Computed values

DFT-PBEsol gives orthorhombic Ca2Co2Cu in Immm, orthorhombic a longitudinal speed of sound in a polycrystal of 4.936 km/s, a transverse speed of sound in a polycrystal of 2.757 km/s and an elastic Debye temperature of 350.5 K.
DFT-PBEsol gives cubic Cu3SO4F in P-43m, cubic (remark: without LO-TO splitting) a top optical phonon of 975 cm⁻¹.
OFR2 predicts that triclinic C14H14NiO16 in P-1, triclinic has a net moment of 0.04 μB per atom.
DFT-r2SCAN predicts that BaOsGeO6 in P312 has a calculated band gap of 0.20 eV.
DFT-PBEsol gives rhombohedral RbSmO2 in R-3m, rhombohedral (+1.5% uniaxial strain along [0001]) a density of states within about 0.2 eV of the Fermi level of 1.615 states/eV per atom, a mean Fermi velocity of 0.528 10⁵ m/s, a spin polarisation near the Fermi level of 100 %, a largest spin moment on one atom of 5.034 μB, an energy relative to the unstrained cell of 1.272 meV/atom and a uniaxial stress, positive in tension of 1.724 GPa.
DFT-PBEsol predicts that W2Pt3 in I4/mmm has an energy of formation of -0.27 eV per atom.
DFT-r2SCAN gives monoclinic FeNi2Te4 in C2/m, monoclinic (+1% biaxial strain in the (100) plane) a net moment of 0.22 μB per atom.
DFT (LDA) gives LiVBr4 in P2/m (spins up-up-down) a net moment of 0.11 μB per atom.
DFT-r2SCAN predicts that orthorhombic Pb2SnS3 in Immm, orthorhombic (started as Imm2) has a volume of 26.0 Å³ per atom.
DFT-r2SCAN gives monoclinic Cs2SrSnGeTe4 in Cm, monoclinic (on the lattice of Cs2SrSnGeSe4) a mean distance to the nearest neighbour of 2.996 Å and a mean distance from the Te site to its first shell of neighbours of 2.879 Å.
DFT-HSE06 predicts that hexagonal Ti5Al4 in P63/mcm, hexagonal (on the lattice of Zr5Al4) has a density of states within about 0.4 eV of the Fermi level of 0.633 states/eV per atom, a spin polarisation near the Fermi level of -6.53 % and a largest spin moment on one atom of 1.063 μB.
PET-OMat-S (machine-learned potential) predicts that tetragonal V5Mo2 in I4/mmm, tetragonal (remark: without LO-TO splitting) has a top optical phonon of 273 cm⁻¹.